DFT results

Compound	Symmetry	System	Theory	Result
Cs2FeF6	P-3m1	spins ferromagnetic	HSE06	net magnetic moment μ 0.44 μ_B/atom
BaCuTeO6	P-31c, trigonal	-	MS-PBEl	N(E) within ~0.4 eV of EF 0.453 states/eV per atom